First-principles data

## L21 TaCo2Al, W-on-Al substitution, 1-in-8 replacement
PET-OMat-S (machine-learned potential) results
ΔE_sub: 2.87 eV

## tetragonal scheelite bismuth vanadate (I41/a)
r2SCAN+D3(BJ)-ATM results
formation enthalpy: -2.14 eV atom⁻¹

## VMo2 (I4/mmm)
rev-vdW-DF2 results
remark: doubtful: it includes the strain energy of another functional's geometry
formation enthalpy: -0.12 eV atom⁻¹

## Mo5Cr3N8 (P3m1)
HSE results
formation enthalpy: -0.22 eV atom⁻¹

## Pb3SnSSe3 (Amm2), neutral vacancy on the Se sublattice (next to 4 Pb and 2 Sn), calculated in a cell of 32 atoms
HISS+SOC results
calculated energy separation between the highest filled and lowest empty states: 0.104 eV

## Hf3Se (I-4), (100) surface, 10.8 Å slab
r²SCAN results
remark: doubtful: it includes the strain energy of another functional's geometry
surface energy: 1.89 J/m²

## CaInF6 (Fm-3m), (001) surface, 12.9 Å slab
GGA-PBEsol results
E_vac − EF: 9.63 eV

## MgO (Fm-3m), Ga substituting for Mg, 1 in 16
r²SCAN results
net spin magnetic moment per cell: 0.968 Bohr magnetons
max. atomic spin moment ms: 0.400 Bohr magnetons